DFT results

crystal & space group & method & result \\
\hline
Pt4Cu & I4/m & GGA-PBEsol & elastic tensor component C33 319.8 GPa; elastic tensor component C44 97.75 GPa; Poisson's ratio (Hill) 0.376; polycrystalline P-wave velocity 4.295 km/s; polycrystalline shear wave velocity 1.915 km/s; Debye temperature (elastic) 264.4 K \\
TaNb2Mo5 & I4/mmm & GGA-PBEsol & elastic tensor component C33 440.9 GPa; elastic tensor component C44 85.44 GPa; Poisson's ratio (Hill) 0.315; polycrystalline P-wave velocity 5.948 km/s; polycrystalline shear wave velocity 3.094 km/s; Debye temperature (elastic) 408.6 K \\
Hf₂SnS₆ & #162 & rVV10 & elastic tensor component C33 37.37 GPa; elastic tensor component C44 8.48 GPa; Poisson's ratio (Hill) 0.264 \\
Ca₅AuZn₄ & #123 & PBEsol+SOC & elastic tensor component C33 53.68 GPa; elastic tensor component C44 30.92 GPa; Poisson's ratio (Hill) 0.263 \\
Zr₄MoGa₃ & #140 & GGA-PBEsol & elastic tensor component C33 219.5 GPa; elastic tensor component C44 33.33 GPa; highest Γ-point phonon frequency of the simulation cell 243.8 cm⁻¹; Poisson's ratio (Hill) 0.328; polycrystalline P-wave velocity 5.195 km/s; polycrystalline shear wave velocity 2.628 km/s \\
Mg₇InSn₂ & #139 & GGA-PBEsol & elastic tensor component C33 58.51 GPa; elastic tensor component C44 21.26 GPa; Poisson's ratio (Hill) 0.324; polycrystalline P-wave velocity 4.252 km/s; polycrystalline shear wave velocity 2.171 km/s; Debye temperature (elastic) 250.4 K \\
Zr₄PdAu & #123 & GGA-PBEsol & elastic tensor component C33 152.8 GPa; elastic tensor component C44 72.45 GPa; Poisson's ratio (Hill) 0.336; polycrystalline P-wave velocity 4.635 km/s; polycrystalline shear wave velocity 2.304 km/s; Debye temperature (elastic) 283.8 K \\
Sc₃PdAl₃Si₂ & #189 & GGA-PBEsol & elastic tensor component C33 200.9 GPa; elastic tensor component C44 99.71 GPa; Poisson's ratio (Hill) 0.231; polycrystalline P-wave velocity 7.188 km/s; polycrystalline shear wave velocity 4.250 km/s; Debye temperature (elastic) 547.5 K \\